Calculated properties

Task: estimate the RPBE result for Mo diffusion in bulk hcp Ru (remark: the same calculation in r2SCAN missed its lab check).
Answer: relative energy of substitutional Mo, referenced to the most stable Mo state there 0.00 eV and E(Mo_Ru + V_Ru pair) − E(most stable Mo state there) 2.65 eV

Task: estimate the DFT (PBEsol) result for Mo diffusion along the coincidence interface of Ru(0001) with Ta-terminated WC-type TaN(0001) (lattices matched 16:13 by surface cells, in-plane rotation 13.9°, TaN lattice strained to fit by 2.2% and 2.2%) (remark: the same calculation in r2SCAN missed its lab check; an idealized interface).
Answer: relative energy of substitutional Mo, referenced to the most stable Mo state there 0.00 eV